Calculated properties

r2SCAN meta-GGA run on CoRh5S8 [F-43m] finished: bulk modulus = 110 GPa
r2SCAN meta-GGA run on tetragonal Pt2CuAl intermetallic [I4/mmm] finished: bulk modulus = 217 GPa
r2SCAN meta-GGA run on hexagonal HfCu2Zn3 intermetallic [P63/mmc] finished: bulk modulus = 126 GPa
r2SCAN meta-GGA run on tetragonal barium niobium rhodium arsenide (BaNbRhAs2) [I-4m2] finished: bulk modulus = 76 GPa
r2SCAN meta-GGA run on orthorhombic yttrium magnesium sulfide (Y2MgS4) [Pnma] finished: bulk modulus = 66 GPa
r2SCAN meta-GGA run on Y4IrAg3 [P4/mmm] finished: bulk modulus = 84 GPa
r2SCAN meta-GGA run on tetragonal La3MgPd12 intermetallic [P4/mmm] finished: bulk modulus = 122 GPa
r2SCAN meta-GGA run on tetragonal Y3Au2Ga intermetallic [P4/mmm] finished: bulk modulus = 85 GPa
r2SCAN+rVV10 run on orthorhombic cesium palladium chloride (CsPd2Cl5) [Pnma] finished: bulk modulus = 17 GPa
r2SCAN meta-GGA run on NbW4Si10 [I4/mmm] finished: bulk modulus = 223 GPa
r2SCAN meta-GGA run on DyCu2In [Fm-3m] finished: bulk modulus = 97 GPa
r2SCAN meta-GGA run on tetragonal BaAgAu2Sn intermetallic [I-4m2] finished: bulk modulus = 68 GPa
r2SCAN+rVV10 run on Ba2PtAgN [P4/mmm] finished: bulk modulus = 64 GPa
r2SCAN meta-GGA run on Cs(NH3)NH2 [Pnma] finished: bulk modulus = 14 GPa
r2SCAN meta-GGA run on orthorhombic RhZn6 intermetallic [Cmmm] finished: bulk modulus = 111 GPa
r2SCAN+rVV10 run on monoclinic copper indium fluoride (CuInF6) [C2/m] finished: bulk modulus = 56 GPa